Calculations on the Σ27 (115)[1-10] symmetric tilt grain boundary in rock-salt MgO with DFT-PBEsol (remark: not checked against measurements) yield a specific grain boundary energy of 2.131 J m⁻². With hybrid DFT (HSE06), we obtain for La on W's site in free-standing monolayer 2H-WSe2 (remark: a further charge may be stable) a maximum stable charge state of 0.00 e and a lowest accessible stable charge state q of -2 e. Calculations on the reaction Ru(tmm)(CO)3 → Ru(tmm)(CO)2* + CO (Ru(tmm)(CO)3 = tricarbonyl(trimethylenemethane)ruthenium) at a full inhibitor layer of trimethoxy(propyl)silane (bound by Si(nPr)(OMe)3 + H* → SiC5H13O2* + CH4O; 2.3 per nm²) on hydroxylated (-111) surface of monoclinic ZrO2, with 4.5 bridging OH groups per nm² (supercell area 1.33 nm², p_gas = 10 Pa) with transition-state theory on rev-vdW-DF2//r2SCAN+rVV10 (remark: not checked against measurements; from a constrained structure, not a true saddle; the final products' energy is unknown; with estimated vibrations) yield a log₁₀ of the net reaction rate per surface site (s⁻¹) at 150 °C, side reactions ignored of -63.9, a log₁₀ of the net reaction rate per surface site (s⁻¹) at 250 °C, side reactions ignored of -51.8 and a log₁₀ of the net reaction rate per surface site (s⁻¹) at 350 °C, side reactions ignored of -43.6. With CCSD(T)//ωB97X-D3(BJ), we obtain for gaseous GaMe2(vinyl) (name: dimethyl(vinyl)gallium) (remark: not checked against measurements; the ion is at best metastable) an adiabatic electron affinity (EA_a) of 0.01 eV and a vertical electron detachment energy of the anion of 0.70 eV. With harmonic transition-state theory on optB88-vdW//rev-vdW-DF2, we obtain for SiCl2SiCl3(ads) → SiCl3(ads) + SiCl2(ads) on NiSi2(111) with Si termination (remark: the same calculation in rev-vdW-DF2 missed its lab check on barriers; further bonds break past the saddle) a log10 of the rate constant of the forward reaction in s⁻¹ at 200 °C of 6.8, a log10 of the rate constant of the forward reaction in s⁻¹ at 300 °C of 7.8, a log10 of the rate constant of the forward reaction in s⁻¹ at 400 °C of 8.6 and a log₁₀(k_−1/s⁻¹), reverse step, per site with θ = 1 for each reacting adsorbate, T = 300 °C of 5.5. With B2GP-PLYP-D3(BJ)//ωB97X-D3(BJ), we obtain for the gas-phase dissociative ionization e⁻ + GaH(OiPr) → Ga(OiPr)⁺ + H + 2 e⁻ (remark: not checked against measurements) a 0 K thermochemical limit for the reaction of 9.84 eV. Calculations on the elementary step CH2NH2* + * → CHNH2* + H* on W(110) with harmonic transition-state theory on optB88-vdW//rev-vdW-DF2 (remark: the same calculation in rev-vdW-DF2 missed its lab check on barriers) yield a log10 of the rate constant of the forward reaction in s⁻¹ at 200 °C of 8.0, a log10 of the rate constant of the forward reaction in s⁻¹ at 300 °C of 8.9, a log10 of the rate constant of the forward reaction in s⁻¹ at 400 °C of 9.5 and a log₁₀(k_−1/s⁻¹), reverse step, per site with θ = 1 for each reacting adsorbate, T = 300 °C of 4.9. With rev-vdW-DF2, we obtain for HCHO adsorbed on Ni/Si-terminated NiSi(010) (axes b < a < c) a smallest bond length between C of the adsorbate and Si of the surface of 1.95 Å, a smallest bond length between O of the adsorbate and Si of the surface of 1.68 Å, a C-H bond length of the adsorbed species of 1.10 Å and a C-O bond length of the adsorbed species of 1.44 Å. Calculations on an O atom (bonded to 1 In, 2 Ga and 1 Zn at 1.87 to 2.31 Å) in non-crystalline In–Ga–Zn oxide with [In]:[Ga]:[Zn] = 2:1:1 (defect-free quenched configuration #7) with r2SCAN with semicore states (remark: such values missed their lab check; a learned potential made the glass) yield an electric quadrupole coupling constant C_Q of the O-17 nucleus of 2.97 MHz. Calculations on the gas-phase dissociative electron attachment e⁻ + GeMe(vinyl) → Ge(vinyl)⁻ + CH3 with r2SCAN-D4//ωB97X-D3(BJ) (remark: not checked against measurements) yield a 0 K thermochemical limit for the reaction of 1.30 eV. Calculations on the coincidence interface of Ir(111) with β-Si3N4(0001) (surface cell ratio 25:3, misorientation 30°, ε1 = 3.2% and ε2 = 3.2% in Si3N4) with DFT (r2SCAN) (remark: an idealized interface) yield a nearest-neighbour Ir–N distance across the interface of 2.04 Å and a nearest-neighbour Ir–Si distance across the interface of 2.26 Å. With r2SCAN-D4//ωB97X-D3(BJ), we obtain for electron-impact ion-pair formation from gas-phase SeO(OH)2 yielding SeO(OH)⁺ and OH⁻ (remark: not checked against measurements) a 0 K thermochemical limit for the reaction of 10.20 eV. Calculations on a Zn atom (bonded to 4 O; 3.47 Å from the defect) at interstitial H (charge +1; as a hydroxyl; nearest metals Zn at 2.4 Å, Zn at 2.4 Å, Zn at 2.4 Å, Zn at 2.5 Å and Zn at 2.5 Å) in amorphous In-Zn oxide (In:Zn = 1:5) with LAK on r2SCAN geometries (remark: such values missed their lab check; a learned potential made the glass) yield a ⁶⁷Zn NMR quadrupolar coupling parameter C_Q of -17.3 MHz. With r2SCAN-D4//ωB97X-D3(BJ), we obtain for the gas-phase ion-pair formation e⁻ + cyclohexene → C6H9⁺ (SMILES [CH]1C=CCCC1) + H⁻ + e⁻ (remark: not checked against measurements) a 0 K thermochemical limit for the reaction of 9.62 eV. Calculations on a free-standing 0.8 nm thick (100) film of Al (Fm-3m) (4 atomic layers) with RPBE on rescaled r2SCAN geometries yield a N(E_F) of 0.444 states/(eV atom). Calculations on an O atom (bonded to 1 In, 1 Ga and 2 Zn; 3.83 Å from the defect) at interstitial H (charge +1; as a hydroxyl; nearest metals Ga at 2.3 Å, Zn at 2.4 Å, Ga at 2.7 Å, Zn at 2.9 Å and Ga at 3.6 Å) in non-crystalline In–Ga–Zn oxide with [In]:[Ga]:[Zn] = 1:1:2 with LAK on r2SCAN geometries (remark: such values missed their lab check; a learned potential made the glass; the sign means little, as η is near 1) yield an electric quadrupole coupling constant C_Q of the O-17 nucleus of -1.66 MHz. Calculations on the gas-phase dissociative electron attachment e⁻ + PCl2(OEt) → PCl2⁻ + OEt with CCSD(T)//ωB97X-D3(BJ) (remark: not checked against measurements; a structure keeps a stray imaginary mode) yield a 0 K thermochemical limit for the reaction of 2.17 eV. With ωB97M-V//r2SCAN+rVV10, we obtain for H2 adsorbed on a full inhibitor layer of acetylacetone (enol) (bound by Hacac + OH* → C5H7O2* + H2O; 3.6 per nm²) on OH-terminated amorphous Al2O3 (7.2 OH nm⁻²) (A = 1.11 nm² per cell) (remark: r2SCAN+rVV10 missed its lab check on layers' densities and losses; one patch of a glass that a learned potential made; the slab has a lower form) an adsorption energy of the intact molecule, negative when bound of -0.16 eV. Calculations on CH3NCNCH3 adsorbed on Si-terminated CoSi2(111) precovered with 5.4 Cl per nm² (in-plane cell area 1.12 nm²) with optB88-vdW//rev-vdW-DF2 (remark: the same calculation in rev-vdW-DF2 missed its lab check on clean surfaces; the surface itself rearranges; the layer has a lower arrangement that the search missed) yield an adsorption energy, with more negative values meaning stronger binding of -3.16 eV and an adsorption energy relative to that on the clean surface (positive = destabilized) of -0.77 eV. Calculations on an isolated neutral V–Nb atom pair (lowest state found, referenced to the free atoms) with scalar-relativistic CCSD(T) (remark: not checked against measurements) yield an interatomic potential energy U(r) at r = 1.5 Å of 2.181 eV and an interatomic potential energy U(r) at r = 1.6 Å of -0.821 eV. Calculations on vacancy-compensated Be-doped Pca2₁ Hf0.5Zr0.5O2, Be on 3.12% of cation sites and vacancies on 1.56% of O sites ((111) epitaxial film, +2% biaxial strain, alloy modeled by one Zr16Hf15BeO63 SQS) with r2SCAN+rVV10 (remark: not checked against measurements) yield a lattice parameter a of 5.282 Å, a lattice parameter b of 5.087 Å and a lattice parameter c of 5.107 Å. With HSE06 on r2SCAN geometries, we obtain for a Ga atom (bonded to 4 O; 2.94 Å from the defect) at interstitial H (charge -1; as a hydroxyl; nearest metals Ga at 2.4 Å, Ga at 2.5 Å, Ga at 2.5 Å, Ga at 2.6 Å and Ga at 2.9 Å) in Ga2O3 (amorphous) (remark: such values missed their lab check; a learned potential made the glass; metals trap two of the electrons, and in HSE06 such forms are almost never as stable as charge +1) a ⁷¹Ga NMR quadrupolar coupling parameter C_Q of -15.4 MHz. Calculations on MoO2N* dissociation to MoON* and O* on the Mo/N termination of β-Mo2N(001) with harmonic transition-state theory on optB88-vdW//rev-vdW-DF2 (remark: the same calculation in rev-vdW-DF2 missed its lab check on barriers) yield a log10 of the rate constant of the forward reaction in s⁻¹ at 200 °C of 1.7, a log10 of the rate constant of the forward reaction in s⁻¹ at 300 °C of 3.7, a log10 of the rate constant of the forward reaction in s⁻¹ at 400 °C of 5.1 and a log₁₀(k_−1/s⁻¹), reverse step, per site with θ = 1 for each reacting adsorbate, T = 300 °C of 9.8. With PBEsol on HSE06 geometries, we obtain for a tungsten substitutional on hafnium in monoclinic HfO2 (P2_1/c) (charge -2, spin 1, about C1 symmetry, nucleus: Hf with 7 O at 2.01 to 2.27 Å, 3.19 Å from the atom with the most spin) (remark: this charge is never the stable one) a Voronoi atomic spin population ρ of 0.005 electrons.